First-principles data

When Y3Fe5O12 (Ia-3d) is measured, the bulk modulus is 163.97 GPa (garnet, cubic, 293 K, adiabatic, from single-crystal elastic constants, ultrasonic pulse). Y3Fe5O12 (space group Ia-3d) was studied in r²SCAN+D4, where its bulk elastic modulus equals 168 GPa. When AlSb (F-43m) is measured, the bulk modulus is 58.2 GPa (zincblende). AlSb was studied in HSE, where its bulk elastic modulus equals 56 GPa.